{"compound": "strontium calcium silicide SrCaSi", "space_group": "#216", "system": "(110) surface plane, 12.9 Å thick layer", "method": "GW (G0W0@r²SCAN)", "calculated band gap [eV]": 1.00}